Simulation summary

Ba4Cr3Ni5As8 (space group C2) was studied in r2SCAN meta-GGA, where its crystallographic density D_x equals 6.38 g/cm3, its energy above the convex hull of competing phases equals -9 meV per atom, its cohesive energy equals 3.99 eV/atom and its density of states at the Fermi energy equals 0.36 per eV per atom.